Calculated properties

PBE0-D3(BJ) predicts that gaseous Mg(OMe)2 has a d(Mg-O), centre to ligand of 1.756 Å, an IAO atomic charge at the Mg center of 1.76 e and an atoms-in-molecules (AIM) charge of the central Mg atom of 1.77 e. ωB97X-D3(BJ) predicts that gaseous MgO⁻ (doublet, anion of: magnesium monoxide) has a d(Mg–O) of 1.788 Å. PBE0-D3(BJ) predicts that gaseous Mg(OSiMe3)2 has a d(Mg-O), centre to ligand of 1.780 Å, an IAO atomic charge at the Mg center of 1.73 e and an atoms-in-molecules (AIM) charge of the central Mg atom of 1.76 e. ωB97X-D3(BJ) gives gaseous Mg(OEt)2 (name: diethoxomagnesium) a Mg(center)–O(ligand) distance of 1.763 Å and a ∠O–Mg–O of 180 degrees. PBE0-D3(BJ) predicts that gaseous Mg(acac)2(C2H4) (acac: acetylacetonato) has a d(Mg-O), centre to ligand of 1.950 Å, a d(Mg-C), centre to ligand of 3.422 Å, an IAO atomic charge at the Mg center of 1.66 e and an atoms-in-molecules (AIM) charge of the central Mg atom of 1.77 e. ωB97X-D3(BJ) predicts that gaseous Mg(O2CH)⁺ (singlet, cation of: (formato)magnesium) has a Mg(center)–O(ligand) distance of 1.931 Å and a ∠O–Mg–O of 69 degrees. PBE0-D3(BJ) gives gaseous Mg(OiPr)2 a d(Mg-O), centre to ligand of 1.760 Å, an IAO atomic charge at the Mg center of 1.75 e and an atoms-in-molecules (AIM) charge of the central Mg atom of 1.77 e.